DFT results

With r2SCAN, for the best-conducting or the mean polarisation, we obtain for O5 Sr2 Ti2 (space group No. 123) an interband onset energy (interband ε₂ = 1, best-conducting or average polarisation) of 4.08 eV and a lowest plasmon energy for the most conductive or the average polarisation of 2.33 eV.
Calculations on Cu1 I4 K1 (space group No. 8) with r2SCAN+rVV10, for the best-conducting or the mean polarisation yield an interband onset energy (interband ε₂ = 1, best-conducting or average polarisation) of 0.82 eV and a lowest plasmon energy for the most conductive or the average polarisation of 3.94 eV.
Calculations on B1 N1 Zn1 (space group No. 166) with r2SCAN+rVV10, for the best-conducting or the mean polarisation yield an interband onset energy (interband ε₂ = 1, best-conducting or average polarisation) of 0.36 eV and a lowest plasmon energy for the most conductive or the average polarisation of 1.86 eV.
Calculations on Ba2 O6 Te1 Tl1 (space group No. 225) with r2SCAN, for the best-conducting or the mean polarisation yield an interband onset energy (interband ε₂ = 1, best-conducting or average polarisation) of 1.83 eV and a lowest plasmon energy for the most conductive or the average polarisation of 1.35 eV.
With r2SCAN, for the best-conducting or the mean polarisation, we obtain for Au1 Na1 (space group No. 221) an interband onset energy (interband ε₂ = 1, best-conducting or average polarisation) of 1.36 eV and a lowest plasmon energy for the most conductive or the average polarisation of 1.09 eV.
Calculations on B1 Br1 Hf1 (space group No. 160) with r2SCAN+rVV10, for the best-conducting or the mean polarisation yield an interband onset energy (interband ε₂ = 1, best-conducting or average polarisation) of 0.71 eV and a lowest plasmon energy for the most conductive or the average polarisation of 0.53 eV.
With r2SCAN+rVV10, for the best-conducting or the mean polarisation, we obtain for C1 F2 Lu2 Os1 (space group No. 71) an interband onset energy (interband ε₂ = 1, best-conducting or average polarisation) of 1.72 eV and a lowest plasmon energy for the most conductive or the average polarisation of 1.75 eV.
With r2SCAN+rVV10, for the best-conducting or the mean polarisation, we obtain for Cl1 I2 Zr1 (space group No. 63) an interband onset energy (interband ε₂ = 1, best-conducting or average polarisation) of 0.32 eV and a lowest plasmon energy for the most conductive or the average polarisation of 1.77 eV.